Computed values

1. first transition state in the aqueous cleavage of the Si-F bond of Si(OH)3-F by OH⁻, no further explicit waters, etchant at 1 mol/L, associative path; at this point: Si-O forms and H transfer: B3LYP-D4/C-PCM Si-F distance (bond to the leaving group) 1.616 Å, magnitude of the imaginary frequency 142 cm-1, Si-O distance (forming bond) 2.616 Å, angle between the forming bond and the bond to the leaving group 169 degrees